formula  case  method  remark  result
H$_3$PO$_4$-aided reaction of Si(NH$_2$)$_2$(OH)-N(SiH$_3$)$_2$ (SiN cluster model) with liquid water to break the Si-N bond  3 further explicit waters, etchant at 1 mol/L, associative path  LC-ωPBE-D3(BJ)/SMD//B3LYP-D4  this method missed its lab check  Gibbs free energy of association of the separated reactants into the reactant complex at 25 °C -1.6 kJ/mol; first transition-state free energy referenced to the reactants at infinite separation (silicon–oxygen bond formation, 25 °C) -0.4 kJ/mol; Gibbs free energy at 25 °C of adduct intermediate Int1 referenced to the infinitely separated reactants -34.7 kJ/mol; relative Gibbs energy of TS2 (hydrogen transfer, 25 °C, separated reactants as zero) -16.2 kJ/mol; relative Gibbs energy of the adduct INT2 (25 °C, separated reactants as zero) -62.4 kJ/mol; free energy of the Si–O bond-forming transition state TS3 relative to the isolated reactants at 25 °C -43.4 kJ/mol
aqueous Si-Si cleavage reaction between HF and the Si(SiH$_3$)F$_2$-SiH$_3$ cluster model of silicon  4 further explicit waters, etchant at 1 mol/L, associative path  ωB97M-V/C-PCM//B3LYP-D4  this method missed its lab check  Gibbs free energy of association of the separated reactants into the reactant complex at 25 °C 30.0 kJ/mol; G$_{rel}$ of the Si–F bond-forming, H-transfer transition state TS1 (25 °C, zero at separated reactants) 33.5 kJ/mol; Gibbs energy of the addition intermediate at 25 °C measured from the isolated reactants 29.6 kJ/mol; free energy of the second transition state (Si–Si bond breaking, 2 hydrogen transfers) with respect to the isolated reactants at 25 °C 73.7 kJ/mol; Gibbs free energy of the product complex relative to the separated reactants at 25 °C -91.3 kJ/mol
cleavage of the Si–O bond by aqueous F⁻ in the Si(OSiH$_3$)$_2$F-OSiH$_3$ cluster model of SiO$_2$  3 further explicit waters, etchant at 1 mol/L, associative path  ωB97M-V/SMD//B3LYP-D4  this method missed its lab check  Gibbs free energy of association of the separated reactants into the reactant complex at 25 °C 20.3 kJ/mol; first transition-state free energy referenced to the reactants at infinite separation (silicon–fluorine bond formation, 25 °C) 30.6 kJ/mol; Gibbs free energy at 25 °C of adduct intermediate Int1 referenced to the infinitely separated reactants 2.3 kJ/mol; G(TS2) − ΣG(isolated reactants) for the Si–O bond-forming step at 25 °C 34.4 kJ/mol; relative Gibbs energy of the adduct INT2 (25 °C, separated reactants as zero) 33.8 kJ/mol; Gibbs free energy change at 25 °C from the separated reactants to the third transition state (3 H transfers) 76.6 kJ/mol
In–N bond cleavage in [In(OH)$_3$–NH$_2$]⁻ (a cluster model of InN in alkaline solution) by aqueous HF$_2$⁻  3 further explicit waters, etchant at 1 mol/L, a path on which the metal first binds the new group  ωB97M-V/SMD//B3LYP-D4  this method missed its lab check; continuum solvation is poor at so high a charge; includes the metal's uptake of water; the metal may hold too few waters  Gibbs free energy of association of the separated reactants into the reactant complex at 25 °C -46.4 kJ/mol; first transition-state free energy referenced to the reactants at infinite separation (indium–fluorine bond formation, 25 °C) -29.9 kJ/mol; Gibbs free energy of the first intermediate (bond intact, new non-water ligand on the metal) relative to the separated reactants at 25 °C -62.5 kJ/mol; G(TS2) − ΣG(isolated reactants) for the In–F bond-forming step at 25 °C -55.7 kJ/mol; relative Gibbs energy ΔG of INT2 (bond uncleaved, incoming non-water group bound to the metal, 25 °C, separated reactants as zero) -75.3 kJ/mol; relative Gibbs energy of TS3 (In-N scission, 25 °C, separated reactants = 0) -45.8 kJ/mol
neutral hydrolysis of the B-F bond of [B(OH)$_2$F-F]⁻ in water  3 further explicit waters, in pure water, dissociative path  DLPNO-CCSD(T)/CBS//B3LYP-D4 plus ωB97M-V/SMD solvation  this method missed its lab check  Gibbs free energy of association of the separated reactants into the reactant complex at 25 °C 14.5 kJ/mol; Gibbs energy of the first transition state relative to the separated reactants (B-F breaks, 25 °C) 62.8 kJ/mol; Gibbs free energy of the intermediate (bond cleaved, nothing in its place) relative to the separated reactants at 25 °C 27.9 kJ/mol; G(TS2) − ΣG(isolated reactants) for the B–O bond-forming step at 25 °C 64.4 kJ/mol; Gibbs free energy of the product complex relative to the separated reactants at 25 °C 39.3 kJ/mol
the aqueous cleavage of the Si-O bond of Si(OH)F2-OSiH3 (a cluster model of SiO2) by HF2⁻  1 further explicit water, etchant at 1 mol/L, associative path  ωB97M-V/C-PCM//B3LYP-D4  this method missed its lab check; with so few waters the separated reactants lie too high, so the etchant seems too reactive  Gibbs free energy of association of the separated reactants into the reactant complex at 25 °C 7.9 kJ/mol; G$_{rel}$ of the Si–F bond-forming, H-transfer transition state TS1 (25 °C, zero at separated reactants) 16.7 kJ/mol; Gibbs energy of the addition intermediate at 25 °C measured from the isolated reactants -11.4 kJ/mol; ΔG(TS2, Si–O cleavage + H transfer) vs. separated reactants at 25 °C 32.6 kJ/mol; Gibbs free energy of the product complex relative to the separated reactants at 25 °C -23.4 kJ/mol
Si–Si cleavage step in silicon wet etching by aqueous HF$_2$⁻ with NH$_4$⁺ (cluster model Si(SiH$_3$)$_2$(OH)-SiH$_3$)  3 further explicit waters, etchant at 1 mol/L, its parts already together, associative path  ωB97M-V/SMD//B3LYP-D4  this method missed its lab check  Gibbs free energy of association of the separated reactants into the reactant complex at 25 °C 25.4 kJ/mol; first transition-state free energy referenced to the reactants at infinite separation (silicon–fluorine bond formation, 25 °C) 62.7 kJ/mol; Gibbs energy of the addition intermediate at 25 °C measured from the isolated reactants 33.2 kJ/mol; G(TS2) − G(separated reactants) for Si–Si cleavage with H transfer at 25 °C 87.5 kJ/mol; Gibbs free energy of the product complex relative to the separated reactants at 25 °C -74.7 kJ/mol
aqueous-phase Si–N bond cleavage by H2O in the silicon nitride model cluster SiF$_3$-N(SiH$_3$)$_2$  3 further explicit waters, in pure water, associative path  LC-ωPBE-D3(BJ)/SMD//B3LYP-D4  this method missed its lab check  Gibbs free energy of association of the separated reactants into the reactant complex at 25 °C 28.4 kJ/mol; Gibbs free energy at 25 °C of adduct intermediate Int1 referenced to the infinitely separated reactants 1.4 kJ/mol; relative Gibbs energy of TS2 (hydrogen transfer, 25 °C, separated reactants as zero) 25.5 kJ/mol; relative Gibbs energy of the adduct INT2 (25 °C, separated reactants as zero) -2.8 kJ/mol; relative Gibbs energy of TS3 (Si-N scission, 25 °C, separated reactants = 0) 12.4 kJ/mol; Gibbs free energy of the product complex relative to the separated reactants at 25 °C -24.3 kJ/mol
Si–C bond cleavage by aqueous OH⁻ in the low-k organosilicate cluster model Si(OSiH$_3$)$_2$(OH)-CH$_3$  3 further explicit waters, etchant at 1 mol/L, associative path  LC-ωPBE-D3(BJ)/SMD//B3LYP-D4  this method missed its lab check  Gibbs free energy of association of the separated reactants into the reactant complex at 25 °C -7.2 kJ/mol; G$_{rel}$ of the Si–O bond-forming, H-transfer transition state TS1 (25 °C, zero at separated reactants) 61.5 kJ/mol; Gibbs energy of the addition intermediate at 25 °C measured from the isolated reactants 34.1 kJ/mol; Gibbs energy of the Si–C cleavage/H-transfer transition state (TS2) at 25 °C measured from the reactants at infinite separation 145.5 kJ/mol; Gibbs free energy of the product complex relative to the separated reactants at 25 °C -91.2 kJ/mol
aqueous cleavage of the In-N bond of [In(OH)3-NH2]⁻ (a cluster model of InN in an alkali) by HF with H3O⁺  3 further explicit waters, etchant at 1 mol/L, its parts already together, a path on which the metal first binds the new group  ωB97M-V/C-PCM//B3LYP-D4  this method missed its lab check; includes the metal's uptake of water; the metal may hold too few waters  Gibbs free energy of association of the separated reactants into the reactant complex at 25 °C -192.3 kJ/mol; first transition-state free energy referenced to the reactants at infinite separation (indium–fluorine bond formation, 25 °C) -159.4 kJ/mol; relative Gibbs energy ΔG of the intermediate (bond uncleaved, incoming non-water group bound to the metal, 25 °C, separated reactants as zero) -208.5 kJ/mol; Gibbs energy at 25 °C of the second transition state, where the indium–nitrogen bond breaks, referenced to infinitely separated reactants -158.9 kJ/mol; Gibbs free energy of the product complex relative to the separated reactants at 25 °C -183.1 kJ/mol
Si-N cleavage reaction in the SiN_x wet etch by aqueous HCl (model cluster Si(NH$_2$)$_3$-NHSiH$_3$)  3 further explicit waters, etchant at 1 mol/L, its parts already together, associative path  DLPNO-CCSD(T)/CBS//B3LYP-D4 plus ωB97M-V/SMD solvation  this method missed its lab check  Gibbs free energy of association of the separated reactants into the reactant complex at 25 °C -35.3 kJ/mol; first transition-state free energy referenced to the reactants at infinite separation (silicon–chlorine bond formation, 25 °C) 32.2 kJ/mol; Gibbs energy of the addition intermediate at 25 °C measured from the isolated reactants 23.3 kJ/mol; Gibbs energy at 25 °C of the second transition state, where the silicon–nitrogen bond breaks, referenced to infinitely separated reactants 30.2 kJ/mol; Gibbs free energy of the product complex relative to the separated reactants at 25 °C -48.2 kJ/mol
the aqueous cleavage of the Si-N bond of Si(NH2)3-N(SiH3)2 (a cluster model of silicon nitride) by H2F3⁻  3 further explicit waters, etchant at 1 mol/L, associative path  PBE0-D3(BJ)/SMD//B3LYP-D4  this method missed its lab check  Gibbs free energy of association of the separated reactants into the reactant complex at 25 °C -5.1 kJ/mol; first transition-state free energy referenced to the reactants at infinite separation (silicon–fluorine bond formation, 25 °C) 27.6 kJ/mol; Gibbs free energy at 25 °C of adduct intermediate Int1 referenced to the infinitely separated reactants -26.1 kJ/mol; relative Gibbs energy of the adduct INT2 (25 °C, separated reactants as zero) 11.8 kJ/mol; relative Gibbs energy of TS3 (Si-N scission, 25 °C, separated reactants = 0) 19.4 kJ/mol; Gibbs free energy of the product complex relative to the separated reactants at 25 °C -69.9 kJ/mol
acid hydrolysis of the Si–O bond in the SiO$_2$ cluster model Si(OSiH$_3$)$_2$F-OSiH$_3$ by aqueous H$_3$O⁺  3 further explicit waters, etchant at 1 mol/L, associative path  ωB97M-V/C-PCM//B3LYP-D4  this method missed its lab check; probably too high, as the hydronium must stay beside the bond  Gibbs free energy of association of the separated reactants into the reactant complex at 25 °C 48.1 kJ/mol; first transition-state free energy referenced to the reactants at infinite separation (silicon–oxygen bond formation, 25 °C) 85.2 kJ/mol; Gibbs energy of the addition intermediate at 25 °C measured from the isolated reactants 86.1 kJ/mol; ΔG(separated reactants → TS2) for Si–O bond cleavage with 2 transfers of H at 25 °C 108.8 kJ/mol; Gibbs free energy of the product complex relative to the separated reactants at 25 °C 64.1 kJ/mol
H$_2$F$_3$⁻-mediated Si–N bond breaking in the Si(OH)$_3$-NH$_2$ cluster model of silicon nitride in water  3 further explicit waters, etchant at 1 mol/L, associative path  ωB97M-V/C-PCM//B3LYP-D4  this method missed its lab check  Gibbs free energy of association of the separated reactants into the reactant complex at 25 °C 0.3 kJ/mol; G$_{rel}$ of the Si–F bond-forming, H-transfer transition state TS1 (25 °C, zero at separated reactants) 22.2 kJ/mol; Gibbs energy of the addition intermediate at 25 °C measured from the isolated reactants -35.4 kJ/mol; Gibbs energy at 25 °C of the second transition state, where the silicon–nitrogen bond breaks, referenced to infinitely separated reactants -27.3 kJ/mol; Gibbs free energy of the product complex relative to the separated reactants at 25 °C -70.7 kJ/mol
aqueous cleavage of the Si-C bond of Si(OH)3-CH2NH2 (a cluster model of a low-k film, as made or after a plasma) by water  3 further explicit waters, in pure water, associative path  DLPNO-CCSD(T)/CBS//B3LYP-D4 plus ωB97M-V/SMD solvation  this method missed its lab check  Gibbs free energy of association of the separated reactants into the reactant complex at 25 °C 6.4 kJ/mol; first transition-state free energy referenced to the reactants at infinite separation (silicon–oxygen bond formation, 25 °C) 55.5 kJ/mol; Gibbs energy of the addition intermediate at 25 °C measured from the isolated reactants 25.3 kJ/mol; Gibbs energy of the Si–C cleavage/H-transfer transition state (TS2) at 25 °C measured from the reactants at infinite separation 104.7 kJ/mol; Gibbs free energy of the product complex relative to the separated reactants at 25 °C -105.5 kJ/mol
Si-O bond breaking by HF(aq) in SiO$_2$ modeled as a Si(OH)$_3$-OSiH$_3$ cluster  3 further explicit waters, etchant at 1 mol/L, associative path  PBE0-D3(BJ)/SMD//B3LYP-D4  this method missed its lab check  Gibbs free energy of association of the separated reactants into the reactant complex at 25 °C 12.3 kJ/mol; G$_{rel}$ of the 1st TS (Si–F formation with 2-fold H transfer, 25 °C, separated reactants as reference) 58.3 kJ/mol; Gibbs free energy at 25 °C of adduct intermediate Int1 referenced to the infinitely separated reactants 35.3 kJ/mol; relative Gibbs energy of the adduct INT2 (25 °C, separated reactants as zero) 44.3 kJ/mol; Gibbs free energy of the product complex relative to the separated reactants at 25 °C 10.1 kJ/mol
Si-H cleavage by HF$_2$⁻(aq) in SiH(SiH$_3$)$_2$-H (cluster model for Si)  4 further explicit waters, etchant at 1 mol/L, associative path  ωB97M-V/SMD//B3LYP-D4  this method missed its lab check  Gibbs free energy of association of the separated reactants into the reactant complex at 25 °C 29.4 kJ/mol; first transition-state free energy referenced to the reactants at infinite separation (silicon–fluorine bond formation, 25 °C) 73.3 kJ/mol; Gibbs energy of the addition intermediate at 25 °C measured from the isolated reactants 65.1 kJ/mol; relative Gibbs energy of TS2 (Si-H cleavage and H transfer, 25 °C, separated reactants = 0) 79.1 kJ/mol; Gibbs free energy of the product complex relative to the separated reactants at 25 °C -39.6 kJ/mol
aqueous Si-Si cleavage reaction between NH$_3$ and the SiH$_2$(SiH$_3$)-SiH$_3$ cluster model of silicon  3 further explicit waters, etchant at 1 mol/L, direct path with no adduct  ωB97M-V/C-PCM//B3LYP-D4  this method missed its lab check  Gibbs free energy of association of the separated reactants into the reactant complex at 25 °C 38.2 kJ/mol; Gibbs free energy of the first transition state (Si-N bond formation and Si-Si bond cleavage) relative to the separated reactants at 25 °C 146.5 kJ/mol; relative free energy of the post-cleavage intermediate carrying a new group on its center (25 °C, sum of isolated reactants set to zero) 141.0 kJ/mol; TS2 free energy vs. free reactants (2 H transfers, 25 °C) 151.6 kJ/mol; Gibbs free energy of the product complex relative to the separated reactants at 25 °C -19.6 kJ/mol
Ge–Si bond cleavage by aqueous OH⁻ in Ge(OSiH$_3$)$_2$(SiH$_3$)-SiH$_3$ (a cluster model of SiGe beneath its native oxide)  3 further explicit waters, etchant at 1 mol/L, associative path  ωB97M-V/C-PCM//B3LYP-D4  this method missed its lab check  Gibbs free energy of association of the separated reactants into the reactant complex at 25 °C 26.9 kJ/mol; G$_{rel}$ of the Ge–O bond-forming, H-transfer transition state TS1 (25 °C, zero at separated reactants) 28.2 kJ/mol; Gibbs free energy at 25 °C of adduct intermediate Int1 referenced to the infinitely separated reactants -8.8 kJ/mol; ΔG(IM2) relative to isolated reactants (bond cleaved, new group on central atom, T = 25 °C) 62.7 kJ/mol; relative Gibbs energy of the third transition state (hydrogen transfer, 25 °C, separated reactants = 0) 65.3 kJ/mol; Gibbs free energy of the product complex relative to the separated reactants at 25 °C -23.9 kJ/mol
wet-etch step in which aqueous OH⁻ and N(CH$_3$)$_4$⁺ together break the Ge-Si bond of the SiGe model GeH$_2$(SiH$_3$)-SiH$_3$  3 further explicit waters, etchant at 1 mol/L, its parts already together, direct path with no adduct  ωB97M-V/C-PCM//B3LYP-D4  this method missed its lab check  Gibbs free energy of association of the separated reactants into the reactant complex at 25 °C 36.4 kJ/mol; relative free energy of the post-cleavage intermediate carrying a new group on its center (25 °C, sum of isolated reactants set to zero) 94.0 kJ/mol; relative Gibbs energy of TS2 (hydrogen transfer, 25 °C, separated reactants as zero) 107.3 kJ/mol; Gibbs free energy of the product complex relative to the separated reactants at 25 °C 17.5 kJ/mol
Si–Cl scission by aqueous OH⁻ in Si(OSiH$_3$)(OH)$_2$-Cl (cluster model for residual chlorine in SiO$_2$)  3 further explicit waters, etchant at 1 mol/L, direct path with no adduct  r2SCAN-D4/SMD//B3LYP-D4  this method missed its lab check  Gibbs free energy of association of the separated reactants into the reactant complex at 25 °C -35.2 kJ/mol; ΔG$_{TS}$ vs. isolated reactants (Si–O formation + Si–Cl scission, T = 25 °C) 14.3 kJ/mol; Gibbs free energy of the product complex relative to the separated reactants at 25 °C -120.4 kJ/mol
aqueous cleavage of the Si-O bond of Si(OSiH3)2(SiH3)-OSiH3 (a cluster model of silicon's native oxide) by OH⁻  3 further explicit waters, etchant at 1 mol/L, associative path  ωB97M-V/SMD//B3LYP-D4  this method missed its lab check  Gibbs free energy of association of the separated reactants into the reactant complex at 25 °C 40.9 kJ/mol; first transition-state free energy referenced to the reactants at infinite separation (silicon–oxygen bond formation, 25 °C) 41.4 kJ/mol; Gibbs energy of the addition intermediate at 25 °C measured from the isolated reactants 0.7 kJ/mol; Gibbs energy at 25 °C of the second transition state, where the silicon–oxygen bond breaks, referenced to infinitely separated reactants 23.2 kJ/mol; Gibbs free energy of the product complex relative to the separated reactants at 25 °C -10.7 kJ/mol
the aqueous cleavage of the Si-N bond of Si(OH)3-NH2 (a cluster model of silicon nitride) by F⁻  1 further explicit water, etchant at 1 mol/L, associative path  ωB97M-V/C-PCM//B3LYP-D4  this method missed its lab check; with so few waters the separated reactants lie too high, so the etchant seems too reactive  Gibbs free energy of association of the separated reactants into the reactant complex at 25 °C -12.3 kJ/mol; first transition-state free energy referenced to the reactants at infinite separation (silicon–fluorine bond formation, 25 °C) 11.6 kJ/mol; Gibbs free energy at 25 °C of adduct intermediate Int1 referenced to the infinitely separated reactants 0.5 kJ/mol; relative Gibbs energy of TS2 (hydrogen transfer, 25 °C, separated reactants as zero) 19.3 kJ/mol; relative Gibbs energy of the adduct INT2 (25 °C, separated reactants as zero) 17.3 kJ/mol; G$_{rel}$ of the 3rd intermediate (adduct, T = 25 °C, zero at isolated reactants) 11.6 kJ/mol
aqueous-phase H$_2$O$_2$ oxidation of the SiH$_2$(OH)-SiH$_2$SiH$_3$ cluster model of Si at its Si-Si bond  3 further explicit waters, etchant at 1 mol/L, multistep oxidation  r2SCAN-D4/SMD//B3LYP-D4  this method missed its lab check  Gibbs free energy of association of the separated reactants into the reactant complex at 25 °C 17.1 kJ/mol; G$_{rel}$ of the Si–O bond-forming, H-transfer transition state TS1 (25 °C, zero at separated reactants) 59.8 kJ/mol; Gibbs energy of the addition intermediate at 25 °C measured from the isolated reactants 58.2 kJ/mol; Gibbs energy at 25 °C of the second activated complex (formation of Si–O, scission of Si–Si and O–O, transfer of hydrogen) taking the separated reactants as zero 56.4 kJ/mol; Gibbs free energy of the product complex relative to the separated reactants at 25 °C -495.7 kJ/mol
Si–Si bond oxidation by HO$_2$⁻ in water at a SiH(OH)-Si edge site of the H-capped Si10 cage cluster modeling Si(100)  3 further explicit waters, etchant at 1 mol/L, multistep oxidation  ωB97M-V/SMD//B3LYP-D4  this method missed its lab check  Gibbs free energy of association of the separated reactants into the reactant complex at 25 °C -15.7 kJ/mol; first transition-state free energy referenced to the reactants at infinite separation (silicon–oxygen bond formation, 25 °C) 22.7 kJ/mol; Gibbs energy of the addition intermediate at 25 °C measured from the isolated reactants -5.3 kJ/mol; Gibbs energy at 25 °C of the second activated complex (formation of Si–O, scission of Si–Si and O–O, transfer of hydrogen) taking the separated reactants as zero 6.4 kJ/mol; Gibbs free energy of the product complex relative to the separated reactants at 25 °C -513.9 kJ/mol
the aqueous cleavage of the Ge-Ge bond of Ge(GeH3)(SiH3)(OH)-GeH3 (a cluster model of SiGe) by HF2⁻  3 further explicit waters, etchant at 1 mol/L, direct path with no adduct  LC-ωPBE-D3(BJ)/SMD//B3LYP-D4  this method missed its lab check  Gibbs free energy of association of the separated reactants into the reactant complex at 25 °C 25.7 kJ/mol; Gibbs energy of the first intermediate relative to the separated reactants (with the bond broken and a new group on the center, 25 °C) 135.2 kJ/mol; Gibbs free energy of TS2 (Ge–F bond formation and 3 H transfers) relative to the separated reactants at 25 °C 163.0 kJ/mol; ΔG(IM2) relative to isolated reactants (bond cleaved, new group on central atom, T = 25 °C) 148.8 kJ/mol; Gibbs free energy change at 25 °C from the separated reactants to the third transition state (2 H transfers) 155.7 kJ/mol; Gibbs free energy of the product complex relative to the separated reactants at 25 °C 23.4 kJ/mol
aqueous cleavage of the Si-C bond of Si(OH)3-CH2Cl (a cluster model of a low-k film, as made or after a plasma) by acid hydrolysis with H3O⁺  3 further explicit waters, etchant at 1 mol/L, direct path with no adduct  DLPNO-CCSD(T)/CBS//B3LYP-D4 plus ωB97M-V/SMD solvation  this method missed its lab check; probably too high, as the hydronium must stay beside the bond  Gibbs free energy of association of the separated reactants into the reactant complex at 25 °C 31.4 kJ/mol; Gibbs energy of the transition state relative to the separated reactants (Si-O forms, Si-C breaks and 2 H transfers, 25 °C) 206.8 kJ/mol; Gibbs free energy of the product complex relative to the separated reactants at 25 °C -49.9 kJ/mol
Si–O bond cleavage in Si(OH)$_2$F-OSi(OH)$_3$ (a cluster model of SiO$_2$) by OH⁻ in aqueous solution  2 further explicit waters, etchant at 1 mol/L, associative path  ωB97M-V/C-PCM//B3LYP-D4  this method missed its lab check  Gibbs free energy of association of the separated reactants into the reactant complex at 25 °C -56.7 kJ/mol; G$_{rel}$ of the Si–O bond-forming, H-transfer transition state TS1 (25 °C, zero at separated reactants) -18.0 kJ/mol; Gibbs energy of the addition intermediate at 25 °C measured from the isolated reactants -68.8 kJ/mol; Gibbs energy at 25 °C of the second transition state, where the silicon–oxygen bond breaks, referenced to infinitely separated reactants -23.9 kJ/mol; Gibbs free energy of the product complex relative to the separated reactants at 25 °C -43.0 kJ/mol
aqueous Si-Ge oxidation by CH3CO3H (SiGe cluster model: SiH(GeH$_3$)(SiH$_3$)-GeH$_3$)  3 further explicit waters, etchant at 1 mol/L, one-step oxidation  PBE0-D3(BJ)/SMD//B3LYP-D4  this method missed its lab check  Gibbs free energy of association of the separated reactants into the reactant complex at 25 °C 21.4 kJ/mol; Gibbs energy of the transition state relative to the separated reactants (Si-O forms, Ge-O forms, Si-Ge breaks, O-O breaks and H transfer, 25 °C) 108.4 kJ/mol; Gibbs free energy of the product complex relative to the separated reactants at 25 °C -369.7 kJ/mol
combined attack of HF and H$_3$O⁺ on a Ti(OH)$_2$F-OTi(OH)$_3$ cluster representing TiO$_2$ with Ti–O bond rupture in aqueous medium  3 further explicit waters, etchant at 1 mol/L, its parts already together, a path on which the metal first binds the new group  ωB97M-V/SMD//B3LYP-D4  this method missed its lab check; includes the metal's uptake of water; the metal may hold too few waters; forms with a further bridge, which can be much lower, were left out  Gibbs free energy of association of the separated reactants into the reactant complex at 25 °C -3.2 kJ/mol; Gibbs free energy of the first intermediate (bond intact, new non-water ligand on the metal) relative to the separated reactants at 25 °C -72.9 kJ/mol; relative Gibbs energy of TS2 (hydrogen transfer, 25 °C, separated reactants as zero) -36.0 kJ/mol; relative Gibbs energy ΔG of INT2 (bond uncleaved, incoming non-water group bound to the metal, 25 °C, separated reactants as zero) -48.3 kJ/mol; relative Gibbs energy of TS3 (Ti-O scission, 25 °C, separated reactants = 0) -10.6 kJ/mol; Gibbs free energy of the product complex relative to the separated reactants at 25 °C -36.4 kJ/mol
cleavage of the Si-N bond in Si(OH)$_3$-NH$_2$ (Si3N4 cluster model) by aqueous F⁻ in the presence of NH$_4$⁺  3 further explicit waters, etchant at 1 mol/L, its parts already together, associative path  ωB97M-V/SMD//B3LYP-D4  this method missed its lab check  Gibbs free energy of association of the separated reactants into the reactant complex at 25 °C 26.0 kJ/mol; G$_{rel}$ of the Si–F bond-forming, H-transfer transition state TS1 (25 °C, zero at separated reactants) 40.8 kJ/mol; Gibbs energy of the addition intermediate at 25 °C measured from the isolated reactants -17.5 kJ/mol; Gibbs energy at 25 °C of the second transition state, where the silicon–nitrogen bond breaks, referenced to infinitely separated reactants -3.4 kJ/mol; Gibbs free energy of the product complex relative to the separated reactants at 25 °C -18.7 kJ/mol
HF$_2$⁻-mediated Si–N bond breaking in the Si(NH$_2$)$_3$-N(SiH$_3$)$_2$ cluster model of silicon nitride in water  3 further explicit waters, etchant at 1 mol/L, associative path  PBE0-D3(BJ)/SMD//B3LYP-D4  this method missed its lab check  Gibbs free energy of association of the separated reactants into the reactant complex at 25 °C 18.8 kJ/mol; first transition-state free energy referenced to the reactants at infinite separation (silicon–fluorine bond formation, 25 °C) 42.5 kJ/mol; Gibbs energy of the addition intermediate at 25 °C measured from the isolated reactants -7.7 kJ/mol; ΔG(TS2, Si–N cleavage + H transfer) vs. separated reactants at 25 °C 73.3 kJ/mol; Gibbs free energy of the product complex relative to the separated reactants at 25 °C -23.9 kJ/mol